Computed values

- a-InGaZnO₄ (cooling rate 3 K/ps), O atom (bonded to 1 In, 1 Ga and 2 Zn; 3.16 Å from the defect) at interstitial H (charge -1; as a hydroxyl; nearest metals Ga at 2.6 Å, Ga at 2.6 Å, Zn at 3.1 Å, Zn at 3.1 Å and Zn at 3.2 Å): r²SCAN (remark: not checked against measurements; a learned potential made the glass; metals trap two of the electrons, and in HSE06 such forms are almost never as stable as charge +1; includes a lasting rearrangement of the glass; without the cell's charged background, about 0.2 eV higher per unit of positive charge; with the core hole its sign may differ) O 1s binding energy shift in the initial-state approximation, relative to the O mean in the pristine film 0.42 eV, O 1s BE shift (initial state only, same atom, defective minus pristine) 0.40 eV